Calculated properties

Calculations on ordered Mg₀.₂₅Cd₀.₇₅S₀.₇₅Se₀.₂₅ in Fmm2, orthorhombic with r²SCAN yield an energy relative to the ordered Pmmm structure of -2.821 meV/atom. Calculations on ordered Hf₀.₂₅Zr₀.₅Ti₀.₂₅N in Pmm2, orthorhombic with MACE-MPA-0 (machine-learned potential) yield an energy relative to the ordered Pmmm structure of -13.16 meV/atom.